amorphous InGaZnO4 of low density (5.53 g/cm³), metal atom (of those within 4 Å) whose 1s level changes most at an O vacancy (charge +2) / LAK ΔSCF on r2SCAN geometries (remark: not checked against measurements; a learned potential made the glass; without the cell's charged background, about 0.2 eV higher per unit of positive charge; some sites include a lasting rearrangement of the glass) / mean Ga 2p core-level binding-energy shift over 10 Ga sites (relative to the Ga mean in the defect-free film): 0.53 eV / Ga 2p BE shift vs. the defect-free film's Ga mean (lowest of 10 Ga sites): 0.05 eV / highest Ga 2p core-level shift among 10 Ga sites, relative to the mean Ga 2p binding energy of the defect-free film: 0.96 eV / mean In 3d core-level binding-energy shift over 14 In sites (relative to the In mean in the defect-free film): 0.49 eV / In 3d BE shift vs. the defect-free film's In mean (lowest of 14 In sites): 0.09 eV / highest In 3d core-level shift among 14 In sites, relative to the mean In 3d binding energy of the defect-free film: 0.83 eV